Computed values

We ran r2SCAN+rVV10 on Ag2MgSiTe4 [I-4] and found that its net magnetic moment μ is 0.0 μ_B/atom.
When V₂InO₅ [Cmcm] is calculated with r2SCAN meta-GGA, the polarised reflectance contrast ΔR at 633 nm is 10 points, the ⟨ε_2^inter⟩ (λ = 800–2500 nm) is 2.4, the average C_abs/V of a small sphere in water (λ = 700–1350 nm) is 7.9 μm² per μm³ and the average C_abs/V of a small sphere in water (λ = 400–700 nm) is 2.7 μm² per μm³.